r2SCAN run on Mg₂Sn₂P₃As (space group C2, #5), gold on the magnesium site, 1 out of 12 finished: substitution energy = 2.21 eV
mBJ run on SrHfO3 (space group R-3) finished: calculated widest gap near the Fermi level = 6.881 eV, calculated gap between filled and empty levels = 6.881 eV; vs measured: SrHfO3 (cubic perovskite, Pm-3m): band gap 6.1 eV